Compound & Space group & Case & Theory & Remark & Result \\
\hline
Cu & Fm-3m & cleavage fracture on a (111) plane decorated with Ru_Cu substitutional defects, Γ_Ru = 9.04 nm⁻² (1 per 2 primitive 2D cells), cell charge q = 0, cut between atomic planes spaced by 2.06 Å, post-cleavage state with Ru on the geometry-optimized surface & DFT-r2SCAN & - & work function φ (of the face with Ru) 5.21 eV \\
fragmentation of surface-bound AlH(CH₃)₂ into surface-bound AlH(CH₃) and CH₃ on IrAl(110) with Al/Ir termination and a pre-existing Ir adlayer of 15.6 atoms nm⁻² & - & 1.02 nm² surface supercell & optB88-vdW//rev-vdW-DF2 & the same calculation in rev-vdW-DF2 missed its lab check on clean surfaces' barriers; further bonds break past the saddle & transition-state energy referenced to the vapor-phase reactant -2.85 eV \\
one Pt adatom on O/Mo(110) (θ_O = 0.5 ML, 2×1 order, O in threefold hollows) & - & surface reactions not excluded & RPBE & the same calculation in r2SCAN+rVV10 missed its lab check; may include a change of the surface itself; it reacts with the surface, and a lower structure may well be missing & Eb = E_slab + E_atom − E_slab+atom 4.69 eV \\
cubic O₃Y₂ & Ia-3 & nitrogen replacing oxygen, total magnetic moment 1 μB for q = 0 and 0 μB for q = -1 & DD-r2SCAN & such values missed their lab check & relaxation energy in charge state 0, from the equilibrium geometry of charge state -1 1.12 eV; Huang–Rhys factor in charge state 0, starting from the geometry of charge state -1 26; effective phonon frequency ħΩ for charge state 0 in the 0/-1 configuration coordinate diagram 37 meV; relaxation energy in charge state -1, from the equilibrium geometry of charge state 0 1.13 eV; Huang–Rhys factor in charge state -1, starting from the geometry of charge state 0 26; effective phonon frequency ħΩ for charge state -1 in the 0/-1 configuration coordinate diagram 39 meV \\
tetragonal polymorph of ZrO₂ (P42/nmc) with 6.25% of its cation sites taken by Ca and 12.5% by Nb & - & stress-free, Zr₂₆Nb₄Ca₂O₆₄ SQS supercell, one configuration & r2SCAN+rVV10 & not checked against measurements; the cell is held, and may deform if free & mean optical dielectric constant 5.14 \\
PF3 adsorbed on Al-terminated NiAl(100) & - & - & rev-vdW-DF2 & this method missed its lab check & adsorption energy ΔE_ads (exothermic negative) -2.34 eV; ΔEf (vs. HF(g), PH₃(g), H₂(g)) -3.74 eV \\
Ge & - & complex formed by substitutional sulfur and the oxygen interstitial, at the measured lattice, charge +1, spin 1/2, about C1 symmetry, nucleus: Ge with 4 Ge at 2.44 to 2.45 Å, 6.08 Å from the atom with the most spin & PBEsol on HSE06 geometries & the isotropic part lacks core polarization & ⁷³Ge isotropic HF parameter a -18.7 MHz; ⁷³Ge anisotropic hf coupling A_aniso (A∥ = A_iso + 2A_aniso) -0.78 MHz \\
Mg in place of Hf at the 180° domain wall on (010) in polar orthorhombic (Pca21) HfO2 & - & with the tetragonal pattern kept and the polar layers in register, charge -2, defect at (0, 0, 0) of the non-polar parent's cell, one defect per 53 Å² of wall, wall moving with oxygen staying in its cation tetrahedron & PBEsol on r2SCAN+rVV10 geometries & not checked against measurements; uncorrected for its images' field, which can attract the wall & ΔE‡ of the domain-wall step through the defect, easier direction 0.138 eV; domain-wall step barrier through the defect, harder direction 0.352 eV; overall migration barrier of the domain wall past the defect in the easier direction 0.440 eV; overall barrier to wall passage through the defect, higher-barrier direction 0.458 eV \\